- La4NiAl3 (Pmm2): WC density of states within about 0.2 eV of the Fermi energy 1.085 states/eV per atom
- CoNiCuAl3 intermetallic (No. 156), +0.8% biaxial strain in the (11-20) plane: EAM (force field) strain energy 0.742 meV per atom, avg. in-plane stress (+ = tension) 1.081 GPa